{"formula": "gaseous V(NCO)4", "case": "name: tetrakis(isocyanato)vanadium", "xc": "B2GP-PLYP-D3(BJ)//ωB97X-D3(BJ)", "remark": "not checked against measurements", "vertical ionization potential [eV]": 7.78, "adiabatic ionization energy [eV]": 7.71, "EA_v [eV]": 3.40, "adiabatic electron affinity Eea [eV]": 4.01, "vertical detachment energy (VDE) of the anion [eV]": 4.58}
{"formula": "baddeleyite-type hafnium oxide", "case": "Li interstitial defect adjacent to Ti replacing Hf, in its lowest form at each charge", "xc": "DFT (r2SCAN)", "remark": "the supercell may bias an open shell's anisotropy; not checked against measurements", "biaxial strain coefficient of the formation energy ((001) plane, tensile strain positive) in charge state -1, Fermi energy at the valence-band maximum [meV/%]": -66, "first derivative of the defect formation energy with respect to tensile strain, [100] uniaxial stress, q = -1, Fermi level pinned at the top of the valence band [meV/%]": -83}
{"formula": "beta-silicon nitride", "case": "C replacing Si, net spin 1 μB at charge +1 and 0 μB at charge 0", "xc": "DD-r2SCAN", "remark": "one vibration describes it poorly; such values missed their lab check", "effective phonon energy ħΩ in charge state +1, along the +1/0 configuration coordinate [meV]": 43, "Huang–Rhys factor in charge state 0, starting from the geometry of charge state +1": 21, "effective phonon energy ħΩ in charge state 0, along the +1/0 configuration coordinate [meV]": 73, "free-to-bound emission linewidth at 0 K (electron capture in charge state +1) [eV]": 0.44}
{"formula": "(110) face of bare tantalum", "case": "ordered monolayer of the thiol C12H10S (R-SH → RS* + ½ H2, R = biphenyl-4-yl)", "xc": "BEEF-vdW on rev-vdW-DF2 geometries", "remark": "not checked against measurements; a small difference, which magnifies errors", "reaction energy ΔEr per molecule inserted into the monolayer (from 4.35 to 5.21 molecules/nm², negative if downhill) [eV]": 0.6}
{"formula": "H–Si(100)(2×1) with one Si–H bond per dimer atom", "case": "Sb atom (in C4H12N2Sb; bonded to 2 N, and to Si of the surface) of the adsorbed product of the step Si-H* + Sb(NMe2)3 → Si-Sb(NMe2)2* + HNMe2, coverage 0.85 per nm²", "xc": "r2SCAN ΔSCF on r2SCAN+rVV10 geometries", "remark": "not checked against measurements; the product may have lower forms; less sure, as electrons probably drifted into a level that the hole pulls down", "core-level Sb 3d5/2 binding-energy shift (relative to Sb bonded to 3 N in gaseous Sb(NMe2)3) [eV]": -1.39, "final-state (screening) part of the Sb 3d5/2 shift (relative to Sb bonded to 3 N in gaseous Sb(NMe2)3) [eV]": -1.77}
{"formula": "monoclinic ZrO2", "sg": "P21/c", "case": "Sc on Zr's site next to Ta on Zr's site, in its lowest form at each charge", "xc": "hybrid DFT (HSE06)", "remark": "its two charges lie on unlike sites or axes; not checked against measurements", "charge-state transition level (0/-1) referenced to the VBM [eV]": 4.82, "pressure coefficient of ε(0/-1) − EV [meV/GPa]": 11, "pressure coefficient of EC − ε(0/-1) [meV/GPa]": -14}
{"formula": "bilayer of GaSe-type GaInSe2 (Se-Ga-In-Se from the bottom) in AbbA CaaC stacking", "case": "sites lettered from the bottom, anions in capitals", "xc": "optB86b-vdW", "remark": "not checked against measurements; sensitive to the choice of valence shells", "E − E(AbbA BccB) [meV per unit cell]": 4.33, "d_int (distance between the layers' facing atomic planes) [Å]": 3.122}
{"formula": "otherwise clean Si(001)-2×1", "case": "reaction CH3* + H* → CH4(g) (recombinative desorption) at facing atoms of two dimer rows (Si-CH3 and Ge-H), 2.36 nm² cell", "xc": "transition-state theory on r2SCAN+rVV10", "remark": "this method missed its lab check on barriers; a bare dimer is flat rather than buckled in some state; a spin crossing wasn't calculated", "log_10 of the elementary rate constant k in s⁻¹ for passage over the barrier at T = 400 °C": -5.5, "log_10 of the elementary rate constant k in s⁻¹ for passage over the barrier at T = 600 °C": -1.2, "log_10 of the elementary rate constant k in s⁻¹ for passage over the barrier at T = 800 °C": 1.6, "log_10 of the elementary rate constant k in s⁻¹ for passage over the barrier at T = 1000 °C": 3.5}
{"formula": "third transition state in the aqueous cleavage of the Ge-Ge bond of Ge(GeH3)2(OH)-GeH3 (a cluster model of germanium) by HF with H3O⁺", "case": "3 further explicit waters, etchant at 1 mol/L, its parts already together, associative path; at this point: 2 H transfers", "xc": "ωB97M-V/SMD//B3LYP-D4", "IAO net charge q(Ge) of the central atom [e]": 0.95, "partial charge on the leaving germanium from intrinsic atomic orbital analysis [e]": -0.26}
{"formula": "amorphous indium gallium zinc oxide with an atomic ratio of In:Ga:Zn = 1:3:2", "case": "O atom (bonded to 1 Ga and 3 Zn; 2.76 Å from the defect) at interstitial H (charge -1; as a hydroxyl; nearest metals Zn at 2.4 Å, Ga at 2.4 Å, In at 2.7 Å, Zn at 2.8 Å and Zn at 2.8 Å)", "xc": "HSE06 on r2SCAN geometries", "remark": "such values missed their lab check; a learned potential made the glass; metals trap two of the electrons, and in HSE06 such forms are almost never as stable as charge +1", "¹⁷O C_Q [MHz]": -2.12}
{"formula": "RhF6* → RhF5* + F* on Rh(111) precovered with 9.9 O/nm²", "case": "1.01 nm² cell", "xc": "harmonic transition-state theory on rev-vdW-DF2", "remark": "this method missed its lab check on clean surfaces' barriers; the layer rearranges into a higher form than its reference, and a lower one may exist; the barrier may be too high, as the path starts above the reactants' lowest state; the search may have missed a lower arrangement of the layer; no saddle was found on the path; may be too fast, as any rise to the separated fragments isn't counted", "log10 kf(200 °C) in s⁻¹": -0.9, "log10 kf(300 °C) in s⁻¹": 1.7, "log10 kf(400 °C) in s⁻¹": 3.6}
{"formula": "clean (110) surface of tungsten", "case": "N atom (in C8H24N4Ta; bonded to 2 C and Ta) of the adsorbed product of the step Ta(NMe2)5 → Ta(NMe2)4* + NMe2*, coverage 0.88 per nm²", "xc": "r2SCAN ΔSCF on r2SCAN+rVV10 geometries", "remark": "its lab check passed, but had no case like this; the product may have lower forms; the hole is probably overscreened in this small cell; a charge-transfer final state, so the main line may lie higher", "N 1s core-level binding energy (CLBE, Fermi-level reference, aligned to one measured peak) [eV]": 398.60}
{"formula": "α-quartz SiO2", "sg": "P3221", "case": "C on O's site next to interstitial Na, charge 0, spin 1/2, about C1 symmetry, nucleus: Si with 3 O at 1.61 to 1.62 Å and 1 C at 1.82 Å, 1.82 Å from the atom with the most spin", "xc": "hybrid DFT (HSE06)", "Voronoi spin population of the atom [electrons]": 0.014, "spin-up minus spin-down s occupation in the atom's PAW sphere [electrons]": -0.005, "Np↑ − Np↓ in the atom's PAW sphere [electrons]": -0.005, "atomic d spin population ρd (PAW sphere) [electrons]": 0.007}
{"formula": "missing O atom near the interface of amorphous SiO2 with amorphous InGaZnO4", "case": "1.5 Å into the amorphous SiO2 from interface 2", "xc": "TASK", "remark": "one site in one model; one charge is only metastable; includes a wider rearrangement of the stack; the carrier is trapped on other atoms nearby; an unsure charge correction; the same calculation in HSE06 missed its lab check", "trap energy ET − EV for the +2/0 transition, with respect to the a-InGaZnO4 valence band [eV]": 3.13}
{"formula": "rutile tin dioxide", "sg": "P42/mnm, #136", "case": "Rh replacing Sn, charge 0, spin 1/2, about D2h symmetry, nucleus: Sn with 6 O at 2.06 to 2.07 Å, 5.87 Å from the atom with the most spin, mean of 4 alike", "xc": "DD-PBE0 on HSE06 geometries", "remark": "the isotropic part lacks core polarization", "isotropic ¹¹⁹Sn hyperfine coupling constant A_iso [MHz]": 1.99, "anisotropic ¹¹⁹Sn hyperfine coupling constant b (A∥ = a + 2b) [MHz]": -0.07}
{"formula": "zinc-blende gallium arsenide", "sg": "F-43m, #216", "case": "Au replacing Ga, charge 0, spin 1, about C3v symmetry, nucleus: Ga with 4 As at 2.43 to 2.46 Å, 3.97 Å from the atom with the most spin, mean of 3 alike", "xc": "PBEsol on HSE06 geometries", "remark": "the ground state is unsure; sensitive to the k-mesh; rough, as it's sensitive to the k-mesh; the isotropic part lacks core polarization", "A_iso(⁶⁹Ga) [MHz]": 12.2, "⁶⁹Ga anisotropic hyperfine parameter b (A∥ = a + 2b) [MHz]": 2.11}